Computed values

[r²SCAN+rVV10] Al(NMe2)3 adsorbed on bare CoSi2(111), ending in a Si-Co-Si trilayer, coverage 0.91 per nm², intact (remark: not checked against measurements; counts from the monomer, though the vapour can be largely dimers): adsorption energy, negative when adsorption is favourable = -3.48 eV
[transition-state theory on optB88-vdW//r²SCAN+rVV10] bare Mo(110), reaction MoO2Cl2 → MoOCl2* + O* at a full inhibitor layer of methanethiol (bound by MeSH → CH3S* + ½ H2; 7.8 per nm²), less one molecule per cell,, 1.54 nm² cell, gas at 10 Pa (remark: not checked against measurements; a higher saddle may lie on the way; the inhibitors move aside, over an unknown barrier; with estimated vibrations): log10(k/s⁻¹) from the adsorbed state at 400 °C = 12.7, log10(k_rev/s⁻¹) at 400 °C = 11.4, log10(forward TOF / s⁻¹) at 400 °C, without the back reaction = 4.2
[detailed balance with unit sticking on rev-vdW-DF2] MoF6 adsorbate on the silicon-terminated (112) face of tetragonal-phase MoSi2 (remark: this method missed its lab check on binding energies): log10 k_des(200 °C) in s⁻¹ = -10.7, log10 k_des(300 °C) in s⁻¹ = -6.3, log10 k_des(400 °C) in s⁻¹ = -3.2
[r²SCAN] cubic RhAl [Pm-3m, cubic], bound H–vacancy pair, with the vacancy on the Al site,, H next to 2 Rh and 1 Al: Bader charge on H = -0.16 e, volume of the H atom's Bader basin = 4.1 Å³
[r²SCAN] cubic Rh [Fm-3m, cubic], in tension along [210], other stresses relaxed: lateral strain normal to both the tensile axis and [001] at 11.2% elongation = -1.3 %, lateral strain normal to both the tensile axis and [001] at 12.5% elongation = -1.3 %
[rev-vdW-DF2//r²SCAN+rVV10] initially unpassivated aluminum (110) surface with chlorine adsorbed to an areal density of 1.1 atoms/nm², reaction 1/2 Cl2(g) → Cl(surface), 0.90 nm² cell (remark: r2SCAN+rVV10 missed its lab check): mean energy of reaction for building up this coverage from zero = -2.37 eV
[transition-state theory on r²SCAN+rVV10] pristine (100) surface of TiN, reaction PhNMe2 → C8H10N* + H* (by C-H scission, with the H going to the surface's N; PhNMe2 = N,N-dimethylaniline), 1.16 nm² cell, gas at 10 Pa (remark: this method missed its lab check on sticking probabilities; with estimated vibrations): log10 of the prefactor of the reaction from the adsorbed state in s⁻¹ at 250 °C = 12.6, log10(k/s⁻¹) from the adsorbed state at 250 °C = 0.1
[r²SCAN+rVV10//rev-vdW-DF2] the reaction IrCl(CO)3(g) + Al(CH3)2Cl(g) + 1/2 H2(g) → Ir(s) + Al(CH3)Cl2(g) + 3 CO(g) + CH4(g) (remark: this method missed its lab check, putting depositions too far uphill): ΔE_rxn (electronic) = 0.25 eV, reaction Gibbs energy at 200 °C with all gaseous species at partial pressures of 1 bar = -1.34 eV, reaction Gibbs energy at 300 °C with all gaseous species at partial pressures of 1 bar = -1.65 eV, reaction Gibbs energy at 400 °C with all gaseous species at partial pressures of 1 bar = -1.96 eV
[rev-vdW-DF2//PBE0-D3(BJ)] gas-phase reaction Zn(C2H5)I → ZnHI + C2H4 (remark: the same calculation in ωB97M-V missed its lab check on main-group barriers): activation enthalpy at 298 K (one step) = 197.2 kJ mol⁻¹
[transition-state theory on optB88-vdW//r²SCAN+rVV10] amorphous Si3N4 with 4.3 NH2 and 4.3 NH per nm², trichloro(propyl)silane adsorbed, 1.16 nm² cell (remark: not checked against measurements; one patch of a glass that a learned potential made; the slab has a lower form): Arrhenius activation energy of molecular desorption at 250 °C = 0.71 eV, log10 of the molecular desorption rate constant in s⁻¹ at 150 °C = 8.9, log10 of the molecular desorption rate constant in s⁻¹ at 250 °C = 10.6, log10 of the molecular desorption rate constant in s⁻¹ at 350 °C = 11.7, log10 of the molecular desorption rate constant in s⁻¹ at 450 °C = 12.4
[r²SCAN on HSE06 geometries] bixbyite In2O3 [Ia-3, cubic], O-site S (SO), charge +1, spin 1/2, about C1 symmetry, nucleus: In with 6 O at 2.12 to 2.25 Å, 3.57 Å from the atom with the most spin (remark: this charge is never the stable one): CQ(¹¹⁵In) = 129 MHz, local spin population from Voronoi analysis = -0.004 electrons
[CCSD(T)//ωB97X-D3(BJ)] gas-phase dissociation Si(nBu)F2 → Si(nBu)F + F (remark: not checked against measurements): D_0 = 5.18 eV
[PBE0-D3(BJ)] gas-phase reaction MoEt6 → MoHEt5 + C2H4 (remark: not checked against measurements): enthalpy of reaction at 298 K = 64.0 kJ mol⁻¹, reaction entropy ΔSr (298 K, 1 bar) = 170 J/(mol K)
[ωB97X-D3(BJ)] gaseous MgCl(OSiMe3), name: chloro(trimethylsiloxo)magnesium: d(Mg–Cl) = 2.175 Å, d(Mg–O) = 1.775 Å, Cl–Mg–O angle = 180 °
[r²SCAN+rVV10] tetragonal (P42/nmc) HfO2 with Si on 12.5% of the cation sites, with the dopants filling adjacent cation planes in turn, normal to the polar phase's a axis, stress-free, Hf28Si4O64 cell (remark: the tetragonal cell is distorted, and is tetragonal only on average): average effective coordination number of Si = 4.0, mean interatomic distance from Si to its bonded neighbors = 1.657 Å, average effective coordination number of Hf = 6.6, mean interatomic distance from Hf to its bonded neighbors = 2.130 Å, average effective coordination number of O = 2.8, mean interatomic distance from O to its bonded neighbors = 2.009 Å
[r²SCAN-D4/SMD//B3LYP-D4] the aqueous cleavage of the Si-N bond of SiF3-N(SiH3)2 (a cluster model of silicon nitride) by OH⁻ with N(CH3)4⁺, 3 further explicit waters, etchant at 1 mol/L, its parts already together, associative path (remark: this method missed its lab check; no saddle was found, so a constrained structure stands in for it): activation free energy ΔG‡ from the isolated reactants to TS1 at 25 °C (H transfer with formation of the Si-O bond) = 28.2 kJ mol⁻¹
[r²SCAN+rVV10] bare (010) surface of β-Ga2O3, ligand transfer O* + Hhfac → O-H* + hfac*, which hands hfac to a top Ga atom (originally bonded to 3 O), 1.37 nm² cell (remark: the surface is metastable, as it has a lower form): difference in zero-point vibrational energy between the product and the separated reactants = 0.03 eV
[rev-vdW-DF2] a 4-atom Ni cluster on bare MgO(100), lowest form found, unreacted with the surface (remark: the same calculation in r2SCAN+rVV10 missed its lab check; the program warned about an electronic state): average binding energy per atom of the supported cluster, free-atom reference (positive = bound) = 2.86 eV
[r²SCAN] amorphous In-Ga-Zn oxide (In:Ga:Zn = 1:3:2), In atom (bonded to 5 O at 2.08 to 2.16 Å), defect-free, quenched sample 7 (remark: such values missed their lab check, which had only other elements; a learned potential made the glass): QCC C_Q for In-115 = 259 MHz, quadrupolar asymmetry parameter ηQ = 0.49
[HSE06 on r²SCAN geometries] amorphous mixed oxide of indium, gallium and zinc in the atomic proportions 5:1:6, O atom (bonded to 4 In; 2.82 Å from the defect) at interstitial H (charge -1; as a hydroxyl; nearest metals In at 2.6 Å, Zn at 2.6 Å, In at 2.7 Å, Zn at 2.7 Å and In at 2.8 Å) (remark: such values missed their lab check; a learned potential made the glass; the structure isn't a minimum in HSE06; it may ionize in a larger cell; metals trap two of the electrons, and in HSE06 such forms are almost never as stable as charge +1): nuclear quadrupole coupling constant C_Q of ¹⁷O = 2.30 MHz
[RPBE on rescaled rev-vdW-DF2 geometries] substitutional Hf at the Ti site 1.8 Å below the Si-terminated C54-TiSi2(111) surface, axes a < b < c (remark: the same calculation in rev-vdW-DF2 missed its lab check on pure metals; the clean surface is partly reconstructed): E_f(Hf_Ti) with respect to solid Hf and Ti = -0.06 eV, segregation energy ΔE_seg referenced to a like site 4.7 Å beneath the surface (negative values favour this site) = -0.40 eV
[r²SCAN on r²SCAN+rVV10 geometries] bare, unpassivated (110) RuAl, surface Al atom (bonded to 6 Ru and 4 Al, and to Cl of the adsorbate; level with the adsorbate-free surface's top heavy atom) beside reacted BCl3 (split into BCl2 (on Ru) and Cl (on Al and Ru)), coverage 1.00 per nm² (remark: other products may be lower): Bader atomic charge q(Al) in the electronic ground state = 1.99 e, q_Bader(Al) with the core hole (hole charge included) = 0.65 e
[transition-state theory on r²SCAN+rVV10] non-crystalline RuO2 skin on Ru(0001) carrying 3.8 OH groups per nm² (native oxide of ruthenium, modelled), MoCl5 adsorbed on a full inhibitor layer of (dimethylamino)trimethylsilane (bound by SiMe3(NMe2) + H* → SiC3H9* + C2H7N; 2.5 per nm²), 1.57 nm² cell (remark: not checked against measurements; one patch of a glass that a learned potential made; with estimated vibrations): Arrhenius activation energy of molecular desorption at 400 °C = 0.57 eV, log10 of the prefactor of molecular desorption in s⁻¹ at 400 °C = 16.8, log10 of the molecular desorption rate constant in s⁻¹ at 250 °C = 11.3, log10 of the molecular desorption rate constant in s⁻¹ at 400 °C = 12.6
[ωB97M-V//ωB97X-D3(BJ)] gas-phase dissociation As(NMe2)⁺ → As + NMe2⁺ (remark: not checked against measurements; a ground state's spin is unsure; the ion is taken intact, though it has a lower isomer): dissociation energy D_0 = 4.19 eV
[B2GP-PLYP-D3(BJ)//ωB97X-D3(BJ)] gaseous CuCl(NCMe), name: (acetonitrile)chlorocopper (remark: not checked against measurements; the double hybrid and the other functionals disagree; an electronic state is unsure): ionisation energy (vertical) = 9.58 eV, adiabatic IP = 9.57 eV
[GGA-PBEsol] InP [F-43m, cubic], ordered Ga-for-In substitution (1 per 4 In sites), neutral In3GaP4 cell of symmetry P-43m, in tension along [111], other stresses relaxed: true stress σ at a tensile strain of 1% = 1.16 GPa, true stress σ at a tensile strain of 2.5% = 2.87 GPa, true stress σ at a tensile strain of 5% = 5.59 GPa, true stress σ at a tensile strain of 7.5% = 8.12 GPa, true stress σ at a tensile strain of 10% = 10.2 GPa, true stress σ at a tensile strain of 12.5% = 11.9 GPa
[HSE06 + one-dimensional multiphonon theory] monoclinic HfO2 [P21/c, monoclinic], Hf-site Hg (HgHf), net spin 0 μB at charge 0 and 1 μB at charge -1 (remark: a lower electronic state was found; the carrier changes its orbital on the way; one vibration describes it poorly; the host also self-traps holes; near or past the s-wave limit, so it only shows fast capture; such values missed their lab check badly, and real capture can be far faster): hole capture cross section by direct multiphonon emission at 300 K for the defect in charge state -1 = 1.1e-13 cm², hole capture cross section by direct multiphonon emission at 150 K for the defect in charge state -1 = 2.4e-13 cm², hole capture cross section by direct multiphonon emission at 450 K for the defect in charge state -1 = 6.1e-14 cm², direct multiphonon rate coefficient for hole capture at T = 300 K into the defect with initial charge q = -1 = 7e-07 cm³/s, apparent activation energy Eσ for hole capture at charge -1, from the cross-section near 300 K = -0.03 eV
[r²SCAN] amorphous In-Ga-Zn oxide (In:Ga:Zn = 4:1:1), O atom (bonded to 3 In; 2.59 Å from the defect) at an O vacancy holding one H (charge -1; as H on metal; the missing O was bonded to 4 In; nearest metals In at 1.8 Å, In at 2.0 Å, In at 2.6 Å, In at 2.8 Å and In at 3.4 Å) (remark: such values missed their lab check; a learned potential made the glass; it may ionize in a larger cell; metals trap two of the electrons, and in HSE06 such forms are almost never as stable as charge +1): nuclear quadrupole coupling constant C_Q of ¹⁷O = 5.40 MHz, quadrupolar asymmetry parameter ηQ = 0.24
[GGA-PBEsol] polar o-Hf0.5Zr0.5O2 with 6.25% of the cations replaced by Ge, (001) film at +2% biaxial strain, one quasi-random Hf15Zr15Ge2O64 cell, uniform polarization reversal through the tetragonal structure (remark: not checked against measurements; the tetragonal structure is distorted): polarisation switching barrier = 10.6 meV per formula unit, energy difference between the reversed and initial states at fixed dopant positions = 6.8 meV per formula unit, spontaneous polarisation along c, taken as half the switched charge = 37.3 μC/cm2
[r²SCAN-D4//ωB97X-D3(BJ)] gas-phase DEA reaction AlCl(OSiH3) + e⁻ → Al(OSiH3) + Cl⁻ (remark: not checked against measurements): thermochemical threshold Eth(0 K) = -0.29 eV
[r²SCAN+rVV10] perovskite-type BaTiO3 in which hafnium replaces 6 of the titanium atoms in 8 formula units, one quasi-random cell, stress-free, space group P4mm, pseudocubic axes a ≤ b ≤ c (remark: not checked against measurements; the cell is polar, so this may be a frozen ferroelectric's response; includes local shifts around the defects): polarization estimated from nominal ionic charges = 7.2 μC/cm2
[LAK] orthorhombic LaRhIn2 [Cmcm, orthorhombic], r2SCAN structure, axes a < c < b: G/A (ballistic) across (001) = 0.400 ×10¹⁵ S/m², G/A (ballistic) across (100) = 0.336 ×10¹⁵ S/m², G/A (ballistic) across (010) = 0.326 ×10¹⁵ S/m², G/A (ballistic) across (110) = 0.346 ×10¹⁵ S/m², G/A (ballistic) across (101) = 0.361 ×10¹⁵ S/m², G/A (ballistic) across (011) = 0.392 ×10¹⁵ S/m²